DFT results

With HSE06, we obtain for orthorhombic CaSr<sub>3</sub>Ba<sub>2</sub>Si<sub>2</sub>O<sub>10</sub> (Cmcm) a calculated E<sub>g</sub> of 5.4 eV.